DFT results

[transition-state theory on rev-vdW-DF2//r²SCAN+rVV10] amorphous SiO2 with 4.1 OH per nm², HfCl4 adsorbed on a full inhibitor layer of pivalic acid (bound by tBuCOOH + OH* → C5H9O2* + H2O; 2.8 per nm²), 1.45 nm² cell (remark: not checked against measurements; one patch of a glass that a learned potential made; the slab has a lower form; with estimated vibrations): Arrhenius activation energy of molecular desorption at 250 °C = 0.79 eV, log10 k_des (k_des in s⁻¹) for desorption of the intact molecule at 150 °C = 8.5, log10 k_des (k_des in s⁻¹) for desorption of the intact molecule at 250 °C = 10.3, log10 k_des (k_des in s⁻¹) for desorption of the intact molecule at 350 °C = 11.5